When trigonal Al3P2As (P3m1, No. 156) is calculated with r²SCAN+D3(BJ), the low-frequency dielectric constant is 9.7.
We ran PBE+D3(BJ) on a sheet of GaSe (on the lattice of GaTe) and found that its VBM depth below vacuum is 5.60 eV.
When rhombohedral strontium zinc oxide SrZn3O4 (R-3m, No. 166) is calculated with rigid-ion Morse (force field), the mean atomic volume is 10.7 Å³ per atom.
When smithsonite (ZnCO3) (R-3c, No. 167) (at 20 GPa) is calculated with DFT-PBE, the CBM effective mass is 0.75 m_e.
We ran DFT-PBE on rhombohedral scandium indium gallium oxide Sc2InGaO6 (R3, No. 146) (-2.25% uniaxial strain along [11-20]) and found that its mean lateral strain ε_lat is 0.794 %.
We ran DFT-PBEsol on monoclinic ordered Hf0.25Zr0.75O2 (C2/m, No. 12) (-3% uniaxial strain along [010]) and found that its energy difference ΔE with respect to the unstrained lattice is 13.87 meV atom⁻¹ and its uniaxial stress σ (positive in tension) is -11.65 GPa.
We ran PET-OMat-S (machine-learned potential) on monoclinic platinum cobalt tin silicide PtCo3Sn2Si2 (Pm, No. 6) and found that its mean atomic volume is 15.4 Å³ per atom.
We ran GFN1-xTB (tight binding) on 2H-SiC (P6_3mc, No. 186) (-1.2% biaxial strain in the (10-10) plane) and found that its CBM effective mass is 0.54 m_e. When unstrained SiC (alpha, wurtzite, P63mc) is measured, the electron mass is 0.6 m_e (300 K).
We ran SevenNet-l3i5 (machine-learned potential) on tetragonal magnesium tin oxide MgSn3O4 (P4mm, No. 99) (remark: doubtful: it includes the strain energy of another functional's geometry) and found that its formation energy is -1.51 eV per atom.
When ZnCdSSe (Pm) is calculated with DFT-r2SCAN, the CBM effective mass is 0.14 m_e.
When cubic tungsten iron carbide W3Fe3C (Fd-3m, No. 227) is calculated with DFT-PBE, the formation energy is -0.03 eV per atom.
When cubic Er-Cu-Sn compound ErCuSn (F-43m, No. 216) (on the lattice of ErAuSn) is calculated with WC, the magnetization M is 0.87 μB/atom.